Computed values

HSE06 predicts that AlIn4PSb4 in R3m has a volume of 32.0 Å³ per atom.

SevenNet-0 (machine-learned potential) predicts that KO2Cl in Cmcm has an energy of formation of -0.76 eV per atom.

r²SCAN predicts that BiSr2RbO5 in Immm has a mean electron mass of 0.58 electron masses.

GGA-PBEsol gives stannite Cu2ZnGeS4 in I-42m (+3% uniaxial strain along [001]) a mean electron mass of 0.10 electron masses.

GGA-PBEsol gives CdZnPbSe4 in I-4 (remark: doubtful: the gap is so narrow that the bands may be inverted) a mean electron mass of 0.06 electron masses.

sX-LDA predicts that Be4RbAs3 in P4/mmm has a computed band gap of 0.81 eV.

PBEsol+D3(BJ) gives C8H6S2 in P21/c (+1.5% axial strain along [001] at fixed cross-section) a computed band gap of 2.64 eV.

GGA-PBEsol gives Sn3Ge7Si2 in Cm (+2% (010) biaxial strain) a computed band gap of 0.00 eV.

PBEsol+D3(BJ) predicts that La2Na2SbCl5 in I4/mmm has an energy of formation of -1.80 eV per atom.

GGA-PBEsol predicts that Bi2TeO6 in Cmce has an onset of strong absorption (10 per μm) of 2.599 eV, a reflectance at 589 nm of 22.80 %, a refractive index at 589 nm of 2.826, an extinction coefficient at 589 nm of 0.059, a refractive index at 193 nm of 2.569 and an extinction coefficient at 193 nm of 1.415.

r2SCAN+SOC gives V4Ti3Nb2 in P-3m1 (-1% (0001) biaxial strain) a volume of 15.5 Å³ per atom.

LDA predicts that AgSn2Sb in R-3m (-0.5% biaxial strain in the (0001) plane) has a density of states within about 0.2 eV of the Fermi level of 0.414 states/eV per atom, a mean Fermi velocity of 9.724 10⁵ m/s, an energy relative to the unstrained cell of 0.223 meV/atom and a mean in-plane stress, positive in tension of -0.202 GPa.